{"formula": "monoclinic HfO2", "sg": "P21/c", "case": "C on O's site next to interstitial F", "xc": "PBE0", "remark": "C_O–F_i(+5) can rearrange into a lower defect; C_O–F_i(+5) may not be converged; C_O–F_i can rearrange into a lower defect; the host may rearrange around C_O(+6); C_O(+6) may not be converged; F_i can rearrange into a lower defect", "association energy for C_O⁶⁺ + Fᵢ⁻ → (C_O–Fᵢ)⁵⁺ (positive = bound) [eV]": 1.51}
{"formula": "θ-Al₂O₃", "case": "nitrogen-for-oxygen substitution neighboring an oxygen vacancy", "xc": "PBE0", "association energy for N_O⁺ + V_O²⁺ → (N_O–V_O)³⁺ (positive = bound) [eV]": -0.92, "association energy for N_O⁻ + V_O²⁺ → (N_O–V_O)⁺ (positive = bound) [eV]": 1.56, "association energy for N_O⁻ + V_O⁰ → (N_O–V_O)⁻ (positive = bound) [eV]": 0.23}